1. HfTaC2 (space group R-3m, #166), Vac_Ta× defect, supercell size: 28 atoms: DFT (PBEsol) density of electronic states g(E) within roughly 0.4 eV on either side of the Fermi level 0.242 states/eV per atom
2. YSc2N3 (space group Cmcm), (100) surface, 17.1 Å film: HSE06 hybrid DFT IP 3.9 eV
3. Sr2Ag, slab cut parallel to the (101) plane, ≈10 Å thick, Sr → La substitution at the outermost Sr sites: DFT (PBEsol) density of electronic states g(E) within roughly 0.2 eV on either side of the Fermi level 1.238 states/eV per atom
4. KGeO6I (space group P312, #149): HSE06 hybrid DFT calculated widest band gap in the vicinity of the Fermi level 4.637 eV, calculated energy gap between occupied and unoccupied states 4.637 eV